{"formula": "SrMgZn2", "sg": "R-3m", "case": "on the lattice of SrMgCu2", "xc": "HSE06", "calculated band gap [eV]": 0.00}
{"formula": "Al3WHf2", "sg": "R-3m", "case": "uniaxially strained by -1.5% along [0001]", "xc": "r2SCAN", "volume [Å³ per atom]": 17.3}
{"formula": "Cu2STe", "sg": "R3m", "xc": "revTPSS", "density of states within about 0.2 eV of the Fermi level [states/eV per atom]": 0.791, "mean Fermi velocity [10⁵ m/s]": 4.658}
{"formula": "Ga2CuCo", "sg": "I-4m2", "xc": "HSE06", "calculated band gap [eV]": 0.00}
{"formula": "Cd5Cu", "sg": "Pmmm", "case": "on the lattice of Ag5Cu", "xc": "LDA", "density of states within about 0.2 eV of the Fermi level [states/eV per atom]": 0.300}
{"formula": "GaAlIn4N6", "sg": "Pm", "case": "+2% strain along the [100] axis, no transverse cell relaxation", "xc": "GFN1-xTB (tight binding)", "remark": "without LO-TO splitting", "highest zone-center phonon [cm⁻¹]": 471}
{"formula": "AlNi2", "sg": "Cmc21", "xc": "MACE-MPA-0 (machine-learned potential)", "lowest optical phonon at the zone centre (negative if imaginary) [cm⁻¹]": 87.51}
{"formula": "CoNiB2", "sg": "Amm2", "case": "at 4 GPa", "xc": "r2SCAN", "phonon-limited resistivity at 300 K [μΩ cm]": 14.2}
{"formula": "Al2InNAs2", "sg": "Imm2", "case": "(100) biaxial strain, ε∥ = -2.25%, ε⊥ = 0", "xc": "PBEsol", "remark": "without LO-TO splitting", "highest zone-center phonon [cm⁻¹]": 749}
{"formula": "Rh3IrMn2Ta2", "sg": "Fmmm", "xc": "HSE06", "remark": "doubtful: it relaxed to a cell whose proportions differ from the given one's by over 8%", "magnetic moment [μB per atom]": 0.99}
{"formula": "Hf2ZrCN2", "sg": "Imm2", "xc": "PBEsol", "longitudinal speed of sound in a polycrystal [km/s]": 6.679, "transverse speed of sound in a polycrystal [km/s]": 3.998, "elastic Debye temperature [K]": 577.9}
{"formula": "Zn2NaCsP2", "sg": "P4mm", "xc": "PET-OMat-S (machine-learned potential)", "lowest optical phonon at the zone centre (negative if imaginary) [cm⁻¹]": 57.29}